| Crystal | Symmetry | System | Method | Remark | Result |
|---|---|---|---|---|---|
| LaPd4In2 | I4/mmm | (101) surface, 4.4 Å film | HSE06 | - | work function 4.3 eV |
| monoclinic PbCdSn2Te4 | C2/m | (010) slab, film thickness 6.6 Å | rev-vdW-DF2 | doubtful: it includes the strain energy of another functional's geometry | surface energy 0.5 J/m² |
| monoclinic ordered Rb1.5K0.5AgSb | Pm | Ba-for-K substitution, on 1 of 4 sublattice sites | PET-OMAD-S+D3(BJ) (machine-learned potential) | - | substitution energy -0.6 eV |
| Y3Sc2 | R-3m | (11-20) surface, 6.8 Å film | HSEsol | - | work function 3.2 eV |